Calculated properties

Sc4AsSb3 (Cmmm), neutral H interstitial, 32-atom cell
functional: DFT (PBEsol)
remark: doubtful: the average over energy may be far from the value at the Fermi level itself, and can even change the other way
electronic density of states near the Fermi level (within about 0.4 eV): 0.243 states/eV per atom

α-WP2, substitutional Ag on the W site, 16.7% Ag
functional: optB88-vdW
electronic density of states near the Fermi level (within about 0.4 eV): 0.356 states/eV per atom

Y2GaGe2 (C2/m)
functional: DFT (PBEsol)
electronic density of states near the Fermi level (within about 0.4 eV): 0.477 states/eV per atom
G_VRH: 48.99 GPa
E_Hill: 122.8 GPa
polycrystalline Poisson's ratio ν (Hill average): 0.253
polycrystalline longitudinal sound velocity: 4.867 km/s
S-wave velocity of the polycrystalline material: 2.798 km/s

La2Pt4AlGe3 (P-4m2)
functional: r2SCAN+SOC
electronic density of states near the Fermi level (within about 0.4 eV): 0.515 states/eV per atom

Hf2TiInC (P4/mmm), neutral C vacancy, 30-atom cell
functional: r2SCAN+D3(BJ)-ATM+SOC
electronic density of states near the Fermi level (within about 0.4 eV): 0.702 states/eV per atom

CoAl3 (P-3m1), neutral Co vacancy, 36-atom cell
functional: DFT (PBEsol)
electronic density of states near the Fermi level (within about 0.4 eV): 0.604 states/eV per atom
spin polarization near the Fermi level: -12.81 %
total spin moment per cell: 2.939 μB
highest spin magnetic moment among all atomic sites: 0.598 μB

RuPt2Ni2Al5 (P4mm), substitutional Sn on the Al site (site 2 of 5), 10% Sn
functional: SCAN
electronic density of states near the Fermi level (within about 0.4 eV): 0.369 states/eV per atom

SrMg2Rh (R3m), substitutional Ca on the Mg site (site 1 of 2), 1 in 16
functional: optPBE-vdW
electronic density of states near the Fermi level (within about 0.4 eV): 0.513 states/eV per atom

LaCuO3 (R-3c), substitutional As on the Cu site, 25% As
functional: PBEsol+U
electronic density of states near the Fermi level (within about 0.4 eV): 0.234 states/eV per atom

MnGa2 (P4/mmm), substitutional Mo on the Mn site, 25% Mo
functional: DFT (PBEsol)
electronic density of states near the Fermi level (within about 0.4 eV): 0.428 states/eV per atom
spin polarization near the Fermi level: -13.42 %
total spin moment per cell: 3.447 μB
highest spin magnetic moment among all atomic sites: 1.957 μB

LaCo4Al (P-6m2), substitutional Ge on the Al site, 1 in 6
functional: r2SCAN+rVV10
electronic density of states near the Fermi level (within about 0.4 eV): 0.906 states/eV per atom
spin polarization near the Fermi level: -52.78 %
total spin moment per cell: 31.34 μB
highest spin magnetic moment among all atomic sites: 1.832 μB

Mo2CuAl3 (P63/mmc)
functional: OFR2
electronic density of states near the Fermi level (within about 0.4 eV): 0.481 states/eV per atom

Ba2Au3Ge (Pmm2)
functional: TM
electronic density of states near the Fermi level (within about 0.4 eV): 0.523 states/eV per atom

Y8ZnTe4Se3 (R-3m), neutral Te vacancy (site 1 of 2), 32-atom cell
functional: r2SCAN+SOC
electronic density of states near the Fermi level (within about 0.4 eV): 0.473 states/eV per atom

TiNbZn4 (F-43m)
functional: vdW-DF3-opt2
electronic density of states near the Fermi level (within about 0.4 eV): 0.983 states/eV per atom

Y2Cu2P3 (P-1), neutral P-on-Cu antisite (site 2 of 2), 28-atom cell
functional: r2SCAN meta-GGA
remark: doubtful: the average over energy may be far from the value at the Fermi level itself, and can even change the other way
electronic density of states near the Fermi level (within about 0.4 eV): 0.197 states/eV per atom

Zr6FeAs2 (P31m), substitutional Ge on the As site, 1 in 6
functional: HSE06 hybrid DFT
remark: doubtful: the cells may differ in a second way, such as a distortion that only some of them made, so their differences needn't come from the stated change
electronic density of states near the Fermi level (within about 0.4 eV): 0.639 states/eV per atom

Sc5Pd2Au (I4/mcm)
functional: TASK
electronic density of states near the Fermi level (within about 0.4 eV): 0.882 states/eV per atom

La2Ni3PdAu3 (Cm)
functional: WC
electronic density of states near the Fermi level (within about 0.4 eV): 0.601 states/eV per atom

Ti3TaWC5 (R3m), neutral Ta-on-Ti antisite (site 3 of 3), 40-atom cell
functional: HSE06 hybrid DFT
electronic density of states near the Fermi level (within about 0.4 eV): 0.202 states/eV per atom

B2 PdCu, substitutional Ga on the Cu site, 12.5% Ga
functional: HLE17
electronic density of states near the Fermi level (within about 0.4 eV): 0.201 states/eV per atom

TiRuIrSn (I-4m2), neutral Ru-on-Sn antisite, 32-atom cell
functional: r2SCAN+SOC
electronic density of states near the Fermi level (within about 0.4 eV): 0.364 states/eV per atom

MoRuRhCo (Pmm2)
functional: HSE06 hybrid DFT
electronic density of states near the Fermi level (within about 0.4 eV): 0.499 states/eV per atom
alloy formation enthalpy from the Pmm2 parent compounds MoRu2Co and MoRh2Co: 92.01 meV/atom

NiAs-type VS (P63/mmc)
functional: r2SCAN meta-GGA
electronic density of states near the Fermi level (within about 0.4 eV): 0.765 states/eV per atom